Calculated properties

compound & space group & theory & nearest neighbours (Ru–Ru) [Å] & nearest neighbours (Zn–Zn) [Å] \\
\hline
tetragonal RuZn & P4/nmm & DFT-r2SCAN & 2.58 & 2.62 \\